First-principles data

We ran rev-vdW-DF2 on the reaction CHCCHCO* → CHCCH* + CO* on Rh(100) (remark: not checked against measurements) and found that its surface reaction energy ΔE, each adsorbate in its own cell is -0.61 eV.
When the reaction Hf-O + NH3 → Hf-NH2 + H-O of one molecule with one Hf-O bond in Hf<sub>2</sub>Si<sub>2</sub>O<sub>5</sub>N<sub>2</sub> with an amorphous structure (at one 2.33 Å bond picked as typical, with the attacked Hf bonded to 5 O and 2 N, and the leaving O to 1 Si and 2 Hf at angles of 87° and 108° to the bond, with the molecule beside it, before it reacts) is calculated with r2SCAN+rVV10 (remark: a learned potential made the glass; other bonds change too), the d(Hf–O) between the attacked and leaving atoms is 2.27 Å, the distance between the attacked Hf and the N of the molecule is 3.41 Å, the N(molecule)–H(transferred) distance is 1.02 Å and the distance between the leaving O and the transferred H is 2.90 Å.
We ran DFT (r2SCAN) on interstitial S in niobium trialuminide (NbAl<sub>3</sub>) in No. 139 (most favorable position, S surrounded by 3 Al and 2 Nb atoms) and found that its S vibrational energy ħω (lowest of three modes, frozen host lattice) is 38 meV, its second-lowest of the three local vibrational mode energies of S (host atoms fixed) is 59 meV and its energy of the highest of the three local vibrational modes of S in a frozen host lattice is 62 meV.
We ran DFT (r2SCAN) on an O atom (bonded to 3 Ga; 2.74 Å from the defect) at an O vacancy holding two H (charge 0; as two H on metals; the missing O was bonded to 3 Ga; nearest metals Ga at 1.9 Å, Ga at 2.2 Å, Ga at 2.6 Å, Ga at 2.7 Å and Ga at 2.9 Å) in glassy Ga<sub>2</sub>O<sub>3</sub> (remark: not checked against measurements; a learned potential made the glass; with the core hole its sign may differ) and found that its initial-state O 1s core-level binding energy shift relative to the O average in the defect-free film is -0.51 eV and its initial-state chemical shift of the O 1s XPS binding energy from the same atom's defect-free value is -0.10 eV.